DFT results

amorphous Sc2O3, reaction Sc-O + H2O → Sc-OH + H-O of one molecule with one Sc-O bond, at one 2.04 Å bond picked as typical, with the attacked Sc bonded to 5 O, and the leaving O to 4 Sc at angles of 88°, 89° and 134° to the bond, in the product by r²SCAN+rVV10 (remark: a learned potential made the glass; other bonds change too; the molecule falls apart with no barrier; the attacked bond doesn't fully break) => distance from the attacked Sc to the leaving O 2.20 Å, distance from the attacked Sc to the molecule's O 2.15 Å, distance from the molecule's O to the transferred H 3.18 Å, distance from the leaving O to the transferred H 1.02 Å